RPA@r2SCAN predicts that Ni3AuIn2 [P6/mmm] has an enthalpy of formation of -0.02 eV per atom.
PET-OMat-S (machine-learned potential) predicts that Ta3Nb3Pt2 [Pmm2, orthorhombic] has an enthalpy of formation of -0.44 eV per atom.
DFT (PBEsol) predicts that TiSiGe [Amm2] (+1.5% biaxial strain in the (010) plane, other dimensions held) has a mean density of states in a window of roughly ±0.2 eV centred on EF of 0.286 states/eV per atom, an energy difference ΔE with respect to the unstrained lattice of 6.126 meV per atom and an average in-plane stress (tensile positive) of 4.274 GPa.
AM05 gives Cu5Sn [R32, rhombohedral] an enthalpy of formation of 0.03 eV per atom.
vdW-DF-cx predicts that Ca6SO2Cl6 [P-31m] has an atomic volume of 22.1 Å³ per atom.
HSE06 hybrid DFT predicts that Cd2BO3F [R-3c, rhombohedral] has an atomic volume of 20.7 Å³ per atom.
DFT (PBEsol) gives MnCo4Pt [P2/m, monoclinic] (uniaxially strained by +1.5% along [100]) an atomic volume of 11.7 Å³ per atom.
DFT (PBEsol) gives TaIr2Al5 [I4/mmm] a calculated electronic band gap of 0.00 eV.